Computed values

- monoclinic Sn3GeO8 (C2/m), ε_[010] = -1.6%, uniaxial: GGA-PBEsol mean electron effective mass 0.19 m_e